Simulation summary

| crystal | system | method | remark | result |
|---|---|---|---|---|
| otherwise Cl-covered Si(001)-2×1 | reaction SiH3Cl(g) → SiH2Cl* + H* (dissociative adsorption) at the two atoms of one dimer (bare Si and bare Si), 2.36 nm² cell | rev-vdW-DF2//r2SCAN+rVV10 | r2SCAN+rVV10 missed its lab check on barriers | intrinsic activation energy (adsorbed state to transition state) 0.20 eV; E(TS) − E(separated reactants) -0.45 eV; reverse activation barrier E_a,r 1.82 eV |
| amorphous SiO2 with 4.1 OH per nm², carrying the product of O-H* + Ru(EtCp)(dmpd) → O-Ru(EtCp)* + Hdmpd | reaction Ru(EtCp)* + H2 → RuH(EtCp)* + H* (with that H on an atom that held the fragment), 1.45 nm² cell | rev-vdW-DF2//r2SCAN+rVV10 | not checked against measurements; one patch of a glass that a learned potential made; the precursor's own reaction is doubtful; the reference surface isn't in its lowest form; the reference surface relaxed to a lower form; the slab has a lower form | barrier height measured from the adsorbed state 0.86 eV; transition-state energy referenced to the reactants at infinite separation 0.51 eV |